{"formula": "α-cristobalite SiO2(101) slab with 4.9 single Si–OH groups per square nanometer of surface", "case": "reaction O-SiH(NMe2)2* + H2O → O-Si(NMe2)2(OH)* + H2 (co-reactant's ligand exchange; following O-H* + SiH(NMe2)3 → O-SiH(NMe2)2* + HNMe2; the grafted Si is bonded to one O of the surface), slab area 1.63 nm² per cell", "xc": "r2SCAN+rVV10", "Si-O distance at the transition state (a bond that the reaction forms) [Å]": 1.80, "H-O distance at the transition state (a bond that the reaction forms) [Å]": 1.32, "H-H distance at the transition state (a bond that the reaction forms) [Å]": 0.97, "O-H distance at the transition state (a bond that the reaction breaks, shorter of two) [Å]": 1.10, "O-H distance at the transition state (a bond that the reaction breaks, longer of two) [Å]": 1.21, "Si-H distance at the transition state (a bond that the reaction breaks) [Å]": 1.70}